Simulation summary

With DFT (PBEsol), we obtain for rhombohedral VCu3S3Se (R3m, #160) (+0.75% uniaxial strain along [11-20]) a theoretical direct band gap of 1.345 eV.

Calculations on rhombohedral ordered InSe0.75S0.25 (R3m, #160) (+0.5% uniaxial strain along [11-20]) with RS-DDH yield a theoretical direct band gap of 1.264 eV.

Calculations on Sr2AsCl (R-3m) (+2% biaxial strain in the (0001) plane) with WC yield a theoretical direct band gap of 1.258 eV.

With DFT-LDA, we obtain for SrGaAlS4 (P4/nbm) a theoretical direct band gap of 2.749 eV.

Calculations on rhombohedral ordered SrS0.5Se0.5 (R3m, #160) with HSE06 hybrid DFT yield a theoretical direct band gap of 3.761 eV.

With HSE06 hybrid DFT, we obtain for rhombohedral ordered Cd0.8Hg0.2Se (R3m, #160) (at 2 GPa) a theoretical direct band gap of 1.017 eV.

With MS1, we obtain for hexagonal sodium iridium telluride (NaIrTe2) (P6_3/mmc, #194) (+1.5% biaxial strain in the (0001) plane) a theoretical direct band gap of 0.647 eV.

Calculations on monoclinic Sc2Te3 (scandium sesquitelluride) (C2/c, #15) with r2SCAN meta-GGA yield a theoretical direct band gap of 0.646 eV.

With rSCAN, we obtain for Na2PbHgCl6 (R3) (+0.75% uniaxial strain along [1-100]) a theoretical direct band gap of 3.069 eV.

Calculations on tetragonal ordered Cs0.5Li0.5I (P4/nmm, #129) (+3% uniaxial strain along [001], other dimensions held) with GW (G0W0 from r2SCAN) yield a theoretical direct band gap of 5.994 eV.

Calculations on BaPbSe2 (R-3m) with HSE06 hybrid DFT yield a theoretical direct band gap of 2.271 eV and a reciprocal of the direction-averaged inverse hole effective mass of 0.379 mₑ.

With GW (G0W0 from HSE06), we obtain for SiGe (P63mc) a theoretical direct band gap of 1.612 eV.